Computed values

r²SCAN+rVV10 predicts that the reaction InMe3 → InMe2* + Me* (dissociative adsorption) on bare (10-10) surface of wurtzite ZnO (1.34 nm² cell) has a ZPE correction to the activation barrier, relative to the adsorbed state of -0.03 eV, a zero-point energy correction to the transition-state energy relative to the separated reactants of -0.02 eV, a zero-point vibrational energy (ZPVE) correction to the adsorption energy of the reactant before it reacts of 0.01 eV and a ZPE correction to the reaction energy, separated reactants → product of -0.01 eV.
HSE06 ΔSCF on r²SCAN geometries predicts that a Zn atom (neighbours O at 2.00, 2.07, 2.15 and 2.34 Å; H at 1.64 Å; nearest metal In at 3.02 Å; 1.64 Å from the defect) at an O vacancy holding one H (charge -1; as H on metal; the missing O was bonded to 1 In and 3 Zn; nearest metals Zn at 1.7 Å, In at 1.8 Å, Zn at 2.2 Å, Zn at 2.5 Å and Zn at 3.5 Å) in amorphous phase of In-Ga-Zn-O with 1:1:2 cation stoichiometry (remark: not checked against measurements; a learned potential made the glass; it may ionize in a larger cell; metals trap two of the electrons, and in HSE06 such forms are almost never as stable as charge +1; without the cell's charged background, about 0.2 eV higher per unit of positive charge) has an E_B(Zn 2p) − ⟨E_B(Zn 2p, defect-free film)⟩ of 0.00 eV.
DFT-PBEsol predicts that a Pbcn-phase HfO₂ supercell with 3.12 Al and 3.12 Y substituents per 100 cation sites and 1.56 charge-compensating vacancies per 100 O sites (stress-free, one quasi-random Hf30AlYO63 cell) (remark: not checked against measurements) has a calculated bandgap energy (counting any defect levels) of 4.16 eV.
DFT (r2SCAN) gives a Si dangling bond (backed by two Si and one O) with added O near the interface of SiO2 on Si0.75Ge0.25(001) strained to Si (0.8 Å into the Si0.75Ge0.25 from interface 2) (remark: one site in one model; one charge is only metastable; a lower structure may be missing; the passivant also bonds to other atoms; the same calculation in HSE06 missed its lab check) a +1/0 CTL relative to the Si₀.₇₅Ge₀.₂₅ VBM of -0.18 eV.
r²SCAN + transition-state theory with a kT/h prefactor predicts that an O vacancy near the amorphous SiO₂/β-Ga₂O₃(-201) interface (0.9 Å into the β-Ga2O3 from interface 2, total charge +1, reaction: H in the O vacancy → the vacancy + H on a nearby anion) (remark: one path at one site in one model; not checked against measurements) has an order of magnitude, log10(k/s⁻¹), of the forward rate with zero-point vibrational energy correction at 125 °C of -5.4 and an order of magnitude, log10(k/s⁻¹), of the forward rate with zero-point vibrational energy correction at 400 °C of 2.3.
transition-state theory on r²SCAN+rVV10 gives a single Mn atom adsorbed on the Cu(100) surface at a biaxial tensile strain of 1.5% (remark: not checked against measurements) an adatom hop rate per path along the easy diffusion direction at 25 °C of 150000 s⁻¹, an adatom hop rate per path along the easy diffusion direction at 100 °C of 4.4e+06 s⁻¹, an adatom hop rate per path along the easy diffusion direction at 250 °C of 2.2e+08 s⁻¹ and an adatom hop rate per path along the easy diffusion direction at 400 °C of 1.9e+09 s⁻¹.
LAK on r²SCAN geometries predicts that an O atom (bonded to 2 In and 1 Zn; 3.31 Å from the defect) at an O vacancy holding one H (charge -1; as H on metal; the missing O was bonded to 4 In; nearest metals In at 1.7 Å, In at 2.4 Å, In at 2.4 Å, In at 2.8 Å and Zn at 3.4 Å) in amorphous In-Zn oxide (In:Zn = 5:1) (remark: such values missed their lab check; a learned potential made the glass; metals trap two of the electrons, and in HSE06 such forms are almost never as stable as charge +1) has a ¹⁷O quadrupolar coupling constant C_Q of 4.06 MHz.
hybrid DFT (HSE06) predicts that the C–S complex (C_Si–S_Si) in c-elemental silicon (net spin 1 μB at charge +1 and 0 μB at charge 0) (remark: such values missed their lab check) has an emission bandwidth at 0 K for electron capture by a center of charge +1 of 0.15 eV and an emission linewidth at 0 K for hole capture by the 0 charge state of 0.15 eV.
PBE0-D3(BJ)//ωB97X-D3(BJ) predicts that an intermediate of the gas-phase protolysis SiCl(NH2)3 + NH3 → Si(NH2)4 + HCl (singlet, whose only reacting bonds are the old H-N and the new Si-N) (remark: not checked against measurements) has an enthalpy minus the summed enthalpies of the isolated reactants, all at 298 K of -2.0 kJ/mol.
r²SCAN ΔSCF gives the P–Si complex (P_Si–Si_Hf) in zircon-type hafnium(IV) silicate (charge +1, atom: Si with 5 O at 1.75 to 1.88 Å and 1 Si at 2.56 Å, part of the defect) (remark: such values missed their lab check; the frozen core may make Si's shifts 10 to 20% too large) a Si 2p core-level binding energy shift from the defect-free crystal of 2.68 eV, an initial-state component of the silicon 2p XPS chemical shift, referenced to the defect-free host of 3.04 eV and a core-hole screening component of the silicon 2p XPS chemical shift vs. the defect-free crystal of -0.36 eV.
r²SCAN ΔSCF on r²SCAN+rVV10 geometries gives a Hf atom (in C6H17HfN2O; bonded to O and 2 N, and to 3 O of the surface) of the adsorbed product of the step O-Hf(NEtMe)3* + H2O → O-Hf(NEtMe)2(OH)* + HNEtMe (earlier: Hf(NEtMe)4 binds at O-H and loses NEtMe as HNEtMe) on am-HfO₂ with a surface OH concentration of 6.7 per nm² (coverage 0.84 per nm²) (remark: not checked against measurements; one small patch, and a learned potential made the glass; the product may have lower forms; less sure for a transition metal in a compound) a Hf 4f7/2 binding energy minus that of Hf coordinated to 4 N in gas-phase TEMAHf of -0.21 eV, a ΔE_IS(Hf 4f7/2) relative to Hf bonded to 4 N in gaseous Hf(NEtMe)4 of 0.43 eV and a final-state term of the Hf 4f7/2 CLS (total minus initial-state part) relative to Hf bonded to 4 N in gaseous TEMAH of -0.64 eV.
DFT (LDA) gives the antipolar Pbca phase of Hf₀.₅Zr₀.₅O₂ with Ca substituted on 6.25% of the cation sites and 3.12% of the O sites vacant for charge compensation (clamped to the polar phase's (001) plane at 0% biaxial strain, in its own lowest orientation, one quasi-random Hf15Zr15Ca2O62 cell) (remark: not checked against measurements) a film energy relative to the polar orthorhombic phase (Pca2_1) film of -14.8 meV per formula unit.
r²SCAN molecular dynamics gives a knocked-on tellurium atom in Sb₂Te₃ (diantimony tritelluride) (tetradymite structure, bonded to 3 Sb, 140-atom cell at 0 K, at r2SCAN+rVV10's lattice, kicked about 3° off [000-1], 121° from pointing at a bonded neighbour, on a line that passes 2.2 Å from the Sb atom 4.8 Å ahead) a peak kinetic energy of the most energetic secondary recoil for a primary recoil of 6.91 eV of 0.8 eV, a peak kinetic energy of the most energetic secondary recoil for a primary recoil of 8.29 eV of 1.2 eV, a peak kinetic energy of the most energetic secondary recoil for a primary recoil of 9.95 eV of 0.9 eV, a peak kinetic energy of the most energetic secondary recoil for a primary recoil of 10.9 eV of 1.0 eV and a peak kinetic energy of the most energetic secondary recoil for a primary recoil of 11.9 eV of 1.0 eV.
binary-encounter-Bethe (BEB) theory on G0W0 levels//ωB97X-D3(BJ) gives gaseous B(OEt)3 (name: triethoxyborane (TEB)) (remark: not checked against measurements) a total electron impact ionisation cross-section at 12 eV of 0.294 Å², a total electron impact ionisation cross-section at 15 eV of 2.19 Å², a total electron impact ionisation cross-section at 20 eV of 7.26 Å², a total electron impact ionisation cross-section at 30 eV of 15.2 Å², a total electron impact ionisation cross-section at 50 eV of 22.3 Å² and a total electron impact ionisation cross-section at 70 eV of 24.1 Å².
LAK on r²SCAN geometries gives GaN (P63mc) with As on 6.25% of the N sites (2.7×10²¹ cm⁻³) (periodic array of neutral dopants, at the undoped r2SCAN lattice, no spin-orbit coupling) (remark: not checked against measurements; the valence band edge is ill-defined) a calculated mean energy of the As p in-gap level relative to the valence band maximum of 0.52 eV, a calculated As-p impurity band bottom relative to E_V of -0.08 eV, a calculated top of the arsenic p in-gap level with respect to the valence-band top of 1.18 eV, an As p gap-state occupancy of 100 % and a percentage of the As p defect level within the gap projected onto As of 29 %.
optB88-vdW//rev-vdW-DF2 gives Co/Si-terminated CoSi₂(110): SiHOC(CH₃)(CHC(CH₃)(O))* -> acac* + SiH* (acac: acetylacetonate) (remark: not checked against measurements) an energy change of the surface reaction, each species adsorbed on its own of -0.18 eV.
RPBE//r²SCAN+rVV10 gives the reaction Si2H6(g) → Si2H5* + H* (dissociative adsorption; Si2H5 goes to the P atom and H to the Ge atom) at the two atoms of one dimer (bare Ge and bare P) on clean Ge(001)-2×1 (2.56 nm² cell) (remark: not checked against measurements) an adsorption energy prior to reaction, negative for binding of 0.11 eV and an overall reaction energy, from the separated reactants to the product of -0.61 eV.
DFT-PBEsol gives the tetragonal (P42/nmc) phase of Hf₀.₅Zr₀.₅O₂ doped with Tm on 12.5% of cation sites, with 3.12% of the O sites vacant for charge compensation (stress-free, one quasi-random Hf14Zr14Tm4O62 cell) (remark: not checked against measurements) a pseudocubic short-axis length of 5.095 Å, an intermediate pseudocubic lattice parameter of 5.098 Å and a longest pseudocubic axis of 5.124 Å.
DD-PBE0 on HSE06 geometries gives the Al–C complex (Al_Si–C_Si) in 3C-carborundum (3C polytype, charge 0, spin 1/2, about Cs symmetry, nucleus: C with 1 C at 1.59 Å, 2 Si at 1.94 Å and 1 Al at 2.19 Å, with the most spin) a ¹³C isotropic hyperfine parameter a_iso of 40.2 MHz, an anisotropic ¹³C HFC A_aniso (A∥ = A_iso + 2A_aniso) of 40.4 MHz and a Voronoi spin population of the atom of 0.418 electrons.
rev-vdW-DF2 gives HCHO* decomposition to HCO* and H* on the (111) face of iridium carrying 3.1 acetylacetonate groups per square nanometer (1.61 nm² cell, acac: acetylacetonate) (remark: not checked against measurements; the layer rearranges into a higher form than its reference, and a lower one may exist; the layer rearranges into a lower form than its reference; the layer has a lower arrangement that the search missed; the search may have missed a lower arrangement of the layer) an energy change of the surface reaction, each species adsorbed on its own of -0.37 eV.
CCSD(T)//ωB97X-D3(BJ) predicts that the gas-phase ion-pair formation e⁻ + AlMe2(CH2tBu) → AlMe2⁻ + CH2tBu⁺ (rearranged) + e⁻ (remark: not checked against measurements) has a 0 K thermochemical threshold energy of 9.04 eV.
DFT-PBEsol predicts that (Zn, W) co-doped layered hexagonal GaN with 6.25% Zn and 2.08% W on the cation sites, layers held flat (stress-free, one quasi-random Ga44Zn3WN48 cell) (remark: not checked against measurements) has a lattice parameter a of 3.312 Å and a c lattice parameter of 4.738 Å.
HSE06+D3(BJ) predicts that a two-Hf-backed O dangling-bond trap near the amorphous HfO₂/single-layer WSe₂ interface (1.6 Å into the amorphous HfO2 from interface 1) (remark: one site in one model; one charge is only metastable; this method missed its lab check; includes rebonding) has a ΔQ = (Σ m_i ΔR_i²)^½ between charge states 0 and -1 of 7.9 amu^½ Å.
harmonic transition-state theory on r²SCAN+rVV10//rev-vdW-DF2 gives the reaction Zr(Cp)* + H* → Zr* + CpH* on Al-terminated D023-ZrAl3(110) (remark: the same calculation in rev-vdW-DF2 missed its lab check on barriers; a lower minimum lies just before the saddle; only an estimate, as no saddle converged) a log10 of the forward rate coefficient in s⁻¹ per surface site at 200 °C, for unit coverages of the reactants of -28.2, a log10 of the forward rate coefficient in s⁻¹ per surface site at 300 °C, for unit coverages of the reactants of -20.9 and a log10 of the forward rate coefficient in s⁻¹ per surface site at 400 °C, for unit coverages of the reactants of -15.9.